DFT results

[LDA] 2H-NbSe2, substitutional Zr on the Nb site, 1 in 8 (remark: doubtful: the cells may differ in a second way, such as a distortion that only some of them made, so their differences needn't come from the stated change): density of states within about 0.4 eV of the Fermi level = 0.668 states/eV per atom
[r²SCAN] tetragonal V3Au2 (No. 139), neutral vanadium on the Au site, 25-atom cell (remark: doubtful): density of states within about 0.4 eV of the Fermi level = 0.794 states/eV per atom, spin polarisation near the Fermi level = 5.15 %, net spin moment of the cell = 4.256 μB, largest spin moment on one atom = 2.236 μB
[HSE06] tetragonal Ca2Zn4AlGe3 (No. 115): density of states within about 0.4 eV of the Fermi level = 0.158 states/eV per atom
[r²SCAN] tetragonal La2Rh2Pd4B (No. 123), substitutional In on the Pd site (13-fold site), 1 in 16: density of states within about 0.4 eV of the Fermi level = 0.125 states/eV per atom
[GGA-PBEsol] monoclinic Y4GeBiSe2 (No. 10), neutral native Se interstitial, 32-atom cell: density of states within about 0.4 eV of the Fermi level = 0.275 states/eV per atom
[GGA-PBEsol] Cu3AsS4 (Pmn21), Mo substituting for As, 1 in 4: density of states within about 0.4 eV of the Fermi level = 0.309 states/eV per atom
[optB88-vdW] trigonal HfZrTa2Te8 (No. 164), substitutional I on the Te site (site 1 of 4), 1 in 24: density of states within about 0.4 eV of the Fermi level = 0.476 states/eV per atom
[MS0] hexagonal ZrTaMo2S8 (No. 187): density of states within about 0.4 eV of the Fermi level = 0.280 states/eV per atom
[BEEF-vdW] monoclinic Cu2GeTe3 (No. 8): density of states within about 0.4 eV of the Fermi level = 0.290 states/eV per atom
[HSE06] monoclinic MgNb3O8 (No. 8), substitutional Cl on the O site (site 2 of 8), 12.5% Cl: density of states within about 0.4 eV of the Fermi level = 0.038 states/eV per atom
[HSE06] rhombohedral Hf2InN (No. 166), substitutional P on the N site, 1 in 7: density of states within about 0.4 eV of the Fermi level = 0.311 states/eV per atom
[r²SCAN] monoclinic WMoP2Sb2 (No. 8): density of states within about 0.4 eV of the Fermi level = 0.240 states/eV per atom
[GGA-PBEsol] ZrGaAl2 (I4/mmm), Sn substituting for Ga, 1 in 9: density of states within about 0.4 eV of the Fermi level = 0.315 states/eV per atom
[r²SCAN] rhombohedral LaCuO3 (No. 167), substitutional Ra on the La site, 12.5% Ra (remark: doubtful): density of states within about 0.4 eV of the Fermi level = 0.221 states/eV per atom
[N12] orthorhombic IrRhCoAl3 (No. 25): density of states within about 0.4 eV of the Fermi level = 0.388 states/eV per atom, largest spin moment on one atom = 0.000 μB
[GGA-PBEsol] Si2CGe (Pmm2), Sn substituting for Si (site 6 of 6), 1 in 24: density of states within about 0.4 eV of the Fermi level = 0.183 states/eV per atom
[r2SCAN+rVV10] tetragonal Hf4FeGa (No. 124), substitutional Pb on the Ga site, 1 in 4: density of states within about 0.4 eV of the Fermi level = 0.936 states/eV per atom
[GGA-PBEsol] orthorhombic ZrTa3C4 (No. 47), substitutional Sc on the Zr site, 1 in 4: density of states within about 0.4 eV of the Fermi level = 0.307 states/eV per atom
[r²SCAN] triclinic Cu2C3S3 (No. 2), substitutional Re on the S site (site 1 of 3), 1 in 12: density of states within about 0.4 eV of the Fermi level = 0.288 states/eV per atom
[r²SCAN] trigonal Sc3Ir3BGe2 (No. 157), neutral Ge on the Ir site, 27-atom cell: density of states within about 0.4 eV of the Fermi level = 0.305 states/eV per atom
[GGA-PBEsol] monoclinic NbW3CoNi3Ge4 (No. 6): density of states within about 0.4 eV of the Fermi level = 0.567 states/eV per atom, energy of mixing from NbW3Ni4Ge4 and NbW3Co4Ge4 in the Pm structure = 6.320 meV/atom
[optB88-vdW] cubic NbO (No. 221), substitutional Pt on the Nb site, 1 in 12: density of states within about 0.4 eV of the Fermi level = 0.434 states/eV per atom
[r2SCAN+rVV10] tetragonal Rh9Co2Zn (No. 123), neutral O at an interstitial site, 48-atom cell: density of states within about 0.4 eV of the Fermi level = 0.992 states/eV per atom, spin polarisation near the Fermi level = -24.19 %, largest spin moment on one atom = 2.277 μB
[GGA-PBEsol] trigonal Zr3RuAl3Ge2 (No. 157): density of states within about 0.4 eV of the Fermi level = 0.545 states/eV per atom
[GGA-PBEsol] monoclinic Ta4CN (No. 12), neutral Ta-site vacancy (next to 1 C and 2 N), 36-atom cell: density of states within about 0.4 eV of the Fermi level = 0.340 states/eV per atom
[MS1] tetragonal YbZn11 (No. 141), substitutional Cd on the Zn site (site 1 of 3), 1 in 22: density of states within about 0.4 eV of the Fermi level = 0.184 states/eV per atom
[HISS] orthorhombic Ca2NbPt3Ge4 (No. 21), substitutional In on the Ge site (site 3 of 3), 1 in 12: density of states within about 0.4 eV of the Fermi level = 0.344 states/eV per atom
[HSE06] rhombohedral Sc4SeS2 (No. 166), neutral S-site vacancy, 28-atom cell: density of states within about 0.4 eV of the Fermi level = 0.484 states/eV per atom
[r²SCAN] orthorhombic Si3C4 (No. 44), substitutional Ga on the Si site (site 6 of 6), 16.7% Ga: density of states within about 0.4 eV of the Fermi level = 0.115 states/eV per atom
[GAM] Ni3C (R-3c), Ir substituting for Ni, 1 in 24: density of states within about 0.4 eV of the Fermi level = 0.605 states/eV per atom
[r²SCAN] cubic MnCoSb (No. 225): density of states within about 0.4 eV of the Fermi level = 0.409 states/eV per atom, spin polarisation near the Fermi level = 19.24 %, largest spin moment on one atom = 4.104 μB
[HSE06] orthorhombic Ru2Si (No. 62), substitutional Fe on the Si site, 1 in 8: density of states within about 0.4 eV of the Fermi level = 0.462 states/eV per atom